Within PET-OMat-S (machine-learned potential), ZnRu<sub>2</sub>Ge in P4/mmm is found to have a V/N of 13.9 A^3/atom.

NiFeSeTe in P-6m2 (2 + 2 superlattice) was studied in PET-OMat-S (machine-learned potential), where its C44 equals 11.97 GPa.